Ni/Cu(110) (single adatom, 1.5% biaxial tensile strain) | transition-state theory on PBEsol with r²SCAN+rVV10's prefactor (remark: not checked against measurements; the adatom is metastable, as it's lower once it enters or rearranges the surface) | k_hop,2 per path, second-easiest direction (T = 25 °C): 5.2e-17 s⁻¹ | k_hop,2 per path, second-easiest direction (T = 100 °C): 3.3e-11 s⁻¹ | k_hop,2 per path, second-easiest direction (T = 250 °C): 0.00013 s⁻¹ | k_hop,2 per path, second-easiest direction (T = 400 °C): 0.62 s⁻¹
a single Pt adatom on W(100) | transition-state theory on RPBE with r²SCAN+rVV10's prefactor (remark: the same calculation in r2SCAN+rVV10 missed its lab check on barriers) | k_hop,2 per path, second-easiest direction (T = 25 °C): 4.5 s⁻¹ | k_hop,2 per path, second-easiest direction (T = 100 °C): 940 s⁻¹ | k_hop,2 per path, second-easiest direction (T = 250 °C): 410000 s⁻¹ | k_hop,2 per path, second-easiest direction (T = 400 °C): 1.2e+07 s⁻¹
single Si atom adsorbed on clean InAs(110) | transition-state theory on HSE06//r²SCAN+rVV10 with r²SCAN+rVV10's prefactor (remark: the same calculation in r2SCAN+rVV10 missed its lab check on barriers; the adatom is metastable, as it's lower once it enters or rearranges the surface) | k_hop,2 per path, second-easiest direction (T = 25 °C): 1.4e-05 s⁻¹ | k_hop,2 per path, second-easiest direction (T = 100 °C): 0.059 s⁻¹ | k_hop,2 per path, second-easiest direction (T = 250 °C): 780 s⁻¹ | k_hop,2 per path, second-easiest direction (T = 400 °C): 150000 s⁻¹
Si adatom on Ru(101̄0) | transition-state theory on PBEsol (remark: the same calculation in r2SCAN+rVV10 missed its lab check on barriers) | k_hop,2 per path, second-easiest direction (T = 25 °C): 4e-10 s⁻¹ | k_hop,2 per path, second-easiest direction (T = 100 °C): 1.1e-05 s⁻¹ | k_hop,2 per path, second-easiest direction (T = 250 °C): 1.2 s⁻¹ | k_hop,2 per path, second-easiest direction (T = 400 °C): 770 s⁻¹
Nb adatom on Mo(211) | transition-state theory on RPBE with r²SCAN+rVV10's prefactor (remark: the same calculation in r2SCAN+rVV10 missed its lab check on barriers) | k_hop,2 per path, second-easiest direction (T = 25 °C): 6.8e-27 s⁻¹ | k_hop,2 per path, second-easiest direction (T = 100 °C): 4e-19 s⁻¹ | k_hop,2 per path, second-easiest direction (T = 250 °C): 2.8e-10 s⁻¹ | k_hop,2 per path, second-easiest direction (T = 400 °C): 2.3e-05 s⁻¹
Co adatom on Al(110) | transition-state theory on RPBE with r²SCAN+rVV10's prefactor (remark: the same calculation in r2SCAN+rVV10 missed its lab check on barriers; the adatom is metastable, as it's lower once it enters or rearranges the surface; the prefactor is assumed, and may be tenfold off) | k_hop,2 per path, second-easiest direction (T = 25 °C): 2.1e-12 s⁻¹ | k_hop,2 per path, second-easiest direction (T = 100 °C): 1.8e-07 s⁻¹ | k_hop,2 per path, second-easiest direction (T = 250 °C): 0.071 s⁻¹ | k_hop,2 per path, second-easiest direction (T = 400 °C): 91 s⁻¹
single Sb atom adsorbed on clean InP(110) | transition-state theory on HSE06//r²SCAN+rVV10 with r²SCAN+rVV10's prefactor (remark: the same calculation in r2SCAN+rVV10 missed its lab check on barriers) | k_hop,2 per path, second-easiest direction (T = 25 °C): 7.2e-05 s⁻¹ | k_hop,2 per path, second-easiest direction (T = 100 °C): 0.16 s⁻¹ | k_hop,2 per path, second-easiest direction (T = 250 °C): 1000 s⁻¹ | k_hop,2 per path, second-easiest direction (T = 400 °C): 130000 s⁻¹
single H atom adsorbed on clean NiAl(110) | transition-state theory on RPBE with r²SCAN+rVV10's prefactor (remark: the same calculation in r2SCAN+rVV10 missed its lab check on barriers) | k_hop,2 per path, second-easiest direction (T = 25 °C): 110 s⁻¹ | k_hop,2 per path, second-easiest direction (T = 100 °C): 19000 s⁻¹ | k_hop,2 per path, second-easiest direction (T = 250 °C): 6.5e+06 s⁻¹ | k_hop,2 per path, second-easiest direction (T = 400 °C): 1.7e+08 s⁻¹